1. monoclinic hafnium(IV) oxide, N(O) defect, 3-fold Hf-coordinated O site, mean distance 2.08 Å, total magnetic moment 1 μB for q = +4 and 0 μB for q = +3, metastable configuration for q = +4: DD-r2SCAN (remark: it has rearranged away from the named sites; one charge is never the lowest (negative U)) mass-weighted structural difference ΔQ = (Σ m_i ΔR_i²)^½ between charge states +4 and +3 2.84 amu^½ Å, largest atom displacement on changing charge state, +4/+3 0.16 Å